## monoclinic (P21/c) Hf0.5Zr0.5O2 with La on 3.12% of the cation sites, Gd on 3.12% of the cation sites and compensating vacancies on 1.56% of the O sites, stress-free, one quasi-random Hf15Zr15LaGdO63 cell
r²SCAN+rVV10 results
mean bond length at Hf sites: 2.125 Å